Calculated properties

1. CoFeMn8Pt6 (#69): DFT (PBEsol) (remark: not the ground state) density 13.12 g/cm³, mean distance to the nearest neighbour 2.571 Å, lattice constant a 6.474 Å, lattice constant b 8.233 Å, lattice constant c 16.39 Å, mean distance from Fe to its 14 nearest neighbours 2.756 Å
2. Ac4AgCu3O4S3Se (#8): hybrid DFT (HSE06) density 7.887 g/cm³, mean distance to the nearest neighbour 2.452 Å, lattice constant a 8.273 Å, lattice constant b 8.279 Å, lattice constant c 9.786 Å, β of the conventional cell 114.7 °
3. Ni6Pt2Zr (#71): DFT (r2SCAN) density 12.14 g/cm³, mean distance to the nearest neighbour 2.550 Å, lattice constant a 3.585 Å, lattice constant b 7.852 Å, lattice constant c 8.100 Å, mean distance from Pt to its 12 nearest neighbours 2.615 Å
4. InO3Sb (#161): DFT (r2SCAN) density 5.984 g/cm³, mean distance to the nearest neighbour 2.020 Å, lattice constant a 5.965 Å, lattice constant c 15.38 Å, mean distance from Sb to its 6 nearest neighbours 2.561 Å
5. As4K2Na2PdPt (#12): hybrid DFT (HSE06) density 4.822 g/cm³, mean distance to the nearest neighbour 2.755 Å, lattice constant a 12.64 Å, lattice constant b 6.503 Å, lattice constant c 6.075 Å, β of the conventional cell 90.47 °
6. CdHgMgS4Zn (#82): DFT (PBEsol) density 4.826 g/cm³, mean distance to the nearest neighbour 2.393 Å, lattice constant a 5.687 Å, lattice constant c 11.30 Å, mean distance from Hg to its 4 nearest neighbours 2.553 Å, mean distance from Zn to its 4 nearest neighbours 2.327 Å
7. CdInSiSnSr4 (#8): DFT (r2SCAN) density 4.447 g/cm³, mean distance to the nearest neighbour 3.108 Å, lattice constant a 9.666 Å, lattice constant b 9.239 Å, lattice constant c 13.04 Å, β of the conventional cell 111.6 °
8. GaSb2Zr6 (#189): DFT (r2SCAN) density 7.205 g/cm³, mean distance to the nearest neighbour 2.874 Å, lattice constant a 7.634 Å, lattice constant c 3.930 Å, mean distance from Zr to its 11 nearest neighbours 3.164 Å
9. CoFe13Ir2 (#123): DFT (r2SCAN) density 10.01 g/cm³, mean distance to the nearest neighbour 2.481 Å, lattice constant a 5.794 Å, lattice constant c 5.780 Å, mean distance from Ir to its 8 nearest neighbours 2.554 Å, mean distance from Co to its 8 nearest neighbours 2.455 Å
10. BaCu4O6Sr3 (#1): hybrid DFT (HSE06) density 4.627 g/cm³, mean distance to the nearest neighbour 1.971 Å, lattice constant a 6.798 Å, lattice constant b 6.807 Å, lattice constant c 6.760 Å, mean distance from Ba to its 3 nearest neighbours 2.543 Å
11. AuGa3Y3Zn2 (#189): DFT (r2SCAN) density 7.422 g/cm³, mean distance to the nearest neighbour 2.763 Å, lattice constant a 6.999 Å, lattice constant c 4.239 Å, mean distance from Ga to its 12 nearest neighbours 3.041 Å
12. Ac2Cu2O2SSe (#74): hybrid DFT (HSE06) density 7.972 g/cm³, mean distance to the nearest neighbour 2.448 Å, lattice constant a 5.834 Å, lattice constant b 5.853 Å, lattice constant c 17.67 Å, mean distance from S to its 4 nearest neighbours 2.419 Å